First-principles data

* isolated slab with 6 metal-atom layers built from bulk P21/c HfO2 in the (-111) orientation, H2O-covered faces (2 per face), doped with 2 Y on Hf sites and 1 O vacancy per 44 Å² cell, dopants in the topmost cation layer: r²SCAN+rVV10 (remark: this method missed its lab check; includes a lasting rearrangement of the host) E_seg(Y) relative to the slab's central layers (negative means segregation is preferred) -0.987 eV per Y
* isolated slab with 6 metal-atom layers built from bulk antipolar Pbca Hf0.5Zr0.5O2 in the (001) orientation, hkl referred to a 10.0×5.2×5.1 Å cell, Hf/Zr alternating planes, clean surfaces, 2 Y substituting Hf and 1 O vacancy per 53 Å², dopants in cation layer 2: PBEsol on r²SCAN+rVV10 geometries (remark: the same calculation in r2SCAN+rVV10 missed its lab check; includes a lasting rearrangement of the host; includes a rearrangement of a face with the dopants in the middle) E_seg(Y) relative to the slab's central layers (negative means segregation is preferred) -0.542 eV per Y
* isolated slab with 6 metal-atom layers built from bulk ferroelectric Pca21 ZrO2 in the (001) orientation, c-axis polarization, 1×2 cell (53 Å²) containing 1 O vacancy and 2 Y in place of Zr, the dopants in the outermost cation plane on the P+ side, with 2 OH⁻ adsorbed on P+ and 2 H⁺ on P−: one-shot HSE06 on r²SCAN+rVV10 orbitals and geometries (remark: the same calculation in r2SCAN+rVV10 missed its lab check; includes a lasting rearrangement of the host; the doped film is only metastable with the dopants in the middle; includes a rearrangement of a face with the dopants in the middle) E_seg(Y) relative to the slab's central layers (negative means segregation is preferred) -0.100 eV per Y